Calculated properties

formula & system & method & remark & effective charge of a metal atom over its polar displacement [e] \\
\hline
SnGeSSe monolayer of the SnS structure type whose top side carries Ge and S and whose bottom side carries Sn and Se & relaxed from a polar start & DFT (r2SCAN) & not checked against measurements & 4.0 \\